First-principles data

Q: What does PBEsol give for Ta2Ag (P-1) (remark: doubtful: it relaxed to a cell whose proportions differ from the given one's by over 8%)?
A: The volume per atom is 17.5 A^3/atom.

Q: What does PBEsol give for BiPS (Pnma)?
A: The volume per atom is 21.8 A^3/atom.